DFT results

Compound	Case	Method	Remark	Vertical transition level relative to the a-InGaZn₄O₇ valence band maximum, q = -1 → -2 [eV]	Lattice relaxation energy following the vertical -1 → -2 transition [eV]	Vertical transition level relative to the a-InGaZn₄O₇ valence band maximum, q = -2 → -1 [eV]	Lattice relaxation energy following the vertical -2 → -1 transition [eV]	ΔQ = (Σ m_i ΔR_i²)^½ between charge states -1 and -2 [amu^½ Å]
near-interfacial O_i defect in an a-HfO₂/a-InGaZn₄O₇ stack	1.2 Å into the amorphous HfO2 from interface 1, bonded to 2 O at charge +2, bonded to 2 Hf + 1 Zn at charge -2	HSE06	one site in one model; a metastable level; the glass itself may hold the carrier; includes a wider rearrangement of the stack; the defect moves or rebonds away from this site; this method missed its lab check; includes rebonding	3.25	1.55	0.46	1.25	7.2